Computed values

At the Boltzmann equation in PET-MAD, on a structure that the potential relaxed and DFT didn't, with Cu's mass set to 149 level, Pt3Co7Mg3Cu13O26 (space group R3, No. 146) (temperature: 300, grain: 50, mass of: Cu, mass: 149.0) shows a relative contribution of four-phonon processes to the scattering of heat-carrying modes at room temperature, from the Boltzmann transport equation with a machine-learned potential and one element's atomic mass modified of 10.2 %, a phonon mean free path at 50% cumulative lattice thermal conductivity at room temperature (BTE, machine-learning potential, one element's mass changed) of 342.2 nm, a lattice thermal conductivity along the a axis at room temperature from the Boltzmann transport equation using a machine learning interatomic potential, with the mass of one element altered of 16.56 W m⁻¹ K⁻¹, a BTE-calculated LTC along the b axis at room temperature using a machine-learned force field with one element assigned a different mass of 16.56 W m⁻¹ K⁻¹, a lattice thermal conductivity along the c axis at room temperature (BTE, machine-learning potential) with the atomic mass of one element changed of 33.65 W m⁻¹ K⁻¹ and an average lattice thermal conductivity at room temperature for a grain size of 50 nm (BTE, machine-learning potential, atomic mass of one element changed) of 5.32 W m⁻¹ K⁻¹.